First-principles data

crystal & case & theory & remark & shortest projectile–atom distance in the 28.2 fs snapshot [angstrom] & shortest projectile–atom distance in the 34.9 fs snapshot [angstrom] & shortest projectile–atom distance in the 39.4 fs snapshot [angstrom] & shortest projectile–atom distance in the 49.1 fs snapshot [angstrom] & shortest projectile–atom distance in the 67.7 fs snapshot [angstrom] & shortest projectile–atom distance in the 92.3 fs snapshot [angstrom] \\
\hline
bare W(110) surface & one impact of a neutral 50 eV Ar atom, incidence along the surface normal, impact parameters of 1.57 Å and 1.69 Å with respect to two first-layer W atoms, surface temperature 0 K, depth counted downward from the top host atom & r2SCAN molecular dynamics & one trajectory, not a mean & 1.72 & 1.71 & 1.47 & 2.12 & 2.37 & 3.61 \\